First-principles data

When Ge3Si8C in Cm (-1.5% uniaxial strain along [100]) is calculated with GGA-PBEsol, the average DOS within approximately ±0.4 eV of the Fermi level is 0.091 states/eV per atom, the E_strain is 0.980 meV atom⁻¹ and the uniaxial stress (tension positive) is -1.001 GPa.